compound & space group & system & functional & result \\
\hline
NaBaSr$_2$GaSbAsTe$_2$ & P2$_1$/c & neutral tellurium vacancy (V$_\text{Te}$), Te-rich growth conditions & r2SCAN+rVV10 & defect formation energy 4.55 eV \\
Sc7ZrV7O29(CO3) & Cm & - & HSE06 & energy of formation -2.91 eV per atom \\